When the reaction Hf(NMe2)4 → Hf(NMe2)3* + NMe2* (Hf(NMe2)4 = tetrakis(dimethylamido)hafnium) at a full inhibitor layer of aniline (bound by aniline + OH* → C6H6N* + H2O; 4.6 per nm²), less one molecule per cell, on hydroxyl-covered (-111) face of monoclinic-phase HfO2 with 2.3 singly coordinated and 2.3 bridging OH species per nm² (1.31 nm² supercell, gas pressure 10 Pa) is calculated with transition-state theory on HSE06-D3(BJ)//r2SCAN+rVV10 (remark: not checked against measurements; from a constrained structure, not a true saddle; with estimated vibrations), the log10 of the surface reaction rate constant relative to the adsorbed state, k in s⁻¹, T = 250 °C is -34.0.